RaCd2P2 (P-3m1), (11-20)-oriented surface, slab thickness = 4.4 Å by r2SCAN+SOC => electron affinity 2.7 eV
Fr5HF4 (I4/m), (001)-oriented surface, slab thickness = 6.1 Å by r2SCAN meta-GGA => electron affinity 0.4 eV
KGdS2 (R-3m), (11-20)-oriented surface, slab thickness = 4.0 Å by r2SCAN meta-GGA => electron affinity 2.1 eV
ordered In0.6Al0.4As0.8Sb0.2 (Imm2), (010)-oriented surface, slab thickness = 6.4 Å by HSEsol+SOC => electron affinity 4.7 eV
ZnO (Pnma), (001) surface, 5.2 Å film by DFT (PBEsol) => electron affinity 3.9 eV; vs expt.: ZnO (P63mc): electron affinity = 4.3 eV
CaCl2, film with its surfaces parallel to the (101) planes, approximately 14 Å thick, with F on the outermost Cl sites by optB88-vdW => electron affinity 0.6 eV
In2BSb3 (I-4m2), (100)-oriented surface, slab thickness = 4.2 Å by HSE06 hybrid DFT => electron affinity 3.9 eV
CsIF (I4/mmm), (110)-oriented surface, slab thickness = 6.2 Å by r2SCAN meta-GGA => electron affinity 2.9 eV